Calculated properties

PbMgSn2S4 [Cmmm]; DFT-PBEsol; formation energy -0.7 eV per atom